First-principles data

With r²SCAN+rVV10, we obtain for Ni11AgZnSb3 (P4mm) an average DOS within approximately ±0.4 eV of the Fermi level of 0.735 states/eV per atom.